{"formula": "InNaP2Se3S3", "sg": "No. 1", "xc": "r2SCAN+D3(BJ)", "remark": "without LO-TO splitting", "highest zone-center phonon [cm-1]": 561}
{"formula": "Pt2CaB2C", "sg": "No. 139", "xc": "PET-OMat-S (machine-learned potential)", "remark": "without LO-TO splitting", "highest zone-center phonon [cm-1]": 1327}
{"formula": "GaPt2Mg", "sg": "No. 123", "xc": "DFT (r2SCAN)", "remark": "without LO-TO splitting", "highest zone-center phonon [cm-1]": 300}
{"formula": "PtIrMoW", "sg": "No. 47", "xc": "DFT (PBEsol)", "remark": "without LO-TO splitting", "highest zone-center phonon [cm-1]": 190}
{"formula": "Nb2W5", "sg": "R-3m", "case": "+1% biaxial strain in the (0001) plane, other dimensions held", "xc": "DFT (r2SCAN)", "remark": "without LO-TO splitting", "highest zone-center phonon [cm-1]": 238}
{"formula": "ordered Ti1.5Zr1.5MoC4", "sg": "No. 156", "xc": "DFT (r2SCAN)", "remark": "without LO-TO splitting", "highest zone-center phonon [cm-1]": 746}
{"formula": "RbFr2H3", "sg": "No. 139", "xc": "r2SCAN+D3(BJ)-ATM", "remark": "without LO-TO splitting", "highest zone-center phonon [cm-1]": 648}
{"formula": "BC8 Si", "xc": "DFT (LDA)", "remark": "without LO-TO splitting", "highest zone-center phonon [cm-1]": 461, "measured": "Si (Fd-3m): highest zone-centre phonon 520 cm⁻¹ (Raman scattering)"}
{"formula": "Ga2Mg2Ca", "sg": "No. 139", "xc": "DFT (r2SCAN)", "remark": "without LO-TO splitting", "highest zone-center phonon [cm-1]": 267}
{"formula": "AuSr2Sb", "sg": "No. 225", "xc": "DFT (PBEsol)", "remark": "without LO-TO splitting", "highest zone-center phonon [cm-1]": 121}
{"formula": "rhombohedral Bi", "sg": "R-3m", "xc": "PET-OMat-S (machine-learned potential)", "remark": "without LO-TO splitting", "highest zone-center phonon [cm-1]": 95, "measured": "highest zone-centre phonon 90 cm⁻¹ (rhombohedral, single crystal, 300 K, Raman scattering)"}
{"formula": "Os3Nb", "sg": "No. 221", "xc": "hybrid DFT (HSE06)", "remark": "without LO-TO splitting", "highest zone-center phonon [cm-1]": 191}
{"formula": "ordered In0.8Al0.2N", "sg": "No. 44", "case": "+2.4% uniaxial strain along [010]", "xc": "GFN1-xTB (tight binding)", "remark": "without LO-TO splitting", "highest zone-center phonon [cm-1]": 469}
{"formula": "Ga3In3SSe5", "sg": "No. 8", "xc": "HSE06+D3(BJ)", "remark": "without LO-TO splitting", "highest zone-center phonon [cm-1]": 330}
{"formula": "Ca2MgCo2", "sg": "Immm", "xc": "DFT (r2SCAN)", "remark": "doubtful: it relaxed to a cell whose proportions differ from the given one's by over 8%; without LO-TO splitting", "highest zone-center phonon [cm-1]": 272}
{"formula": "Sn2ReTiS8", "sg": "No. 12", "case": "on the lattice of ZrReSn2S8", "xc": "PET-MAD-S 1.6 (machine-learned potential)", "remark": "without LO-TO splitting", "highest zone-center phonon [cm-1]": 368}